DFT results

| crystal | space group | theory | heat of formation [eV per atom] |
|---|---|---|---|
| tetragonal HfZrGeSnO8 | I-4, no. 82 | SevenNet-0+D3(BJ) (machine-learned potential) | -2.64 |